DFT results

wurtzite GaN, Ga_{N} defect, in the q = -2 charge state | r²SCAN (remark: such values missed their lab check) | average initial-state N 1s core-level shift (CLS, binding-energy scale) from pristine bulk for 5 atoms in the shell 3.3 Å from the defect center, lower in value of the shell's 2 environments -0.96 eV | mean N 1s BE shift vs. defect-free bulk in the initial-state approximation (5 atoms 3.3 Å from the defect centre, higher-valued of 2 groups at this distance) -0.91 eV
beta-N4Si3, V_{N}-C_{N} pair, +2 charge state, at the N site coordinated by 3 Si (1.73 Å) and the one coordinated by 3 Si (1.73–1.74 Å) | r²SCAN (remark: such values missed their lab check) | mean N 1s BE shift vs. defect-free bulk in the initial-state approximation (2 atoms 4.1 Å from the defect centre, higher-valued of 2 groups at this distance) 1.62 eV
wurtzite AlN in P63mc, O_{N}-O_{N} pair, in the q = -2 charge state | r²SCAN (remark: such values missed their lab check) | N 1s E_B(defective) − E_B(pristine) in the initial-state picture for an atom 4.4 Å from the defect centre -1.16 eV | N 1s E_B(defective) − E_B(pristine) in the initial-state picture for an atom 4.5 Å from the defect centre -1.10 eV | N 1s E_B(defective) − E_B(pristine) in the initial-state picture for an atom 4.6 Å from the defect centre -0.87 eV
Si2N2O in Cmc21, N on O's site, charge -1 | r²SCAN (remark: such values missed their lab check) | N 1s E_B(defective) − E_B(pristine) in the initial-state picture for an atom 0.0 Å from the defect centre -3.06 eV | average change in nitrogen 1s binding energy from its perfect-crystal value for 4 atoms 2.8 Å from the defect center (initial-state approximation) -0.95 eV | average change in nitrogen 1s binding energy from its perfect-crystal value for 2 atoms 2.9 Å from the defect center (initial-state approximation) -0.91 eV | O 1s E_B(defective) − E_B(pristine) in the initial-state picture for an atom 3.4 Å from the defect centre -0.65 eV | average change in nitrogen 1s binding energy from its perfect-crystal value for 2 atoms 3.5 Å from the defect center (initial-state approximation) -0.65 eV | O 1s E_B(defective) − E_B(pristine) in the initial-state picture for an atom 3.6 Å from the defect centre -0.64 eV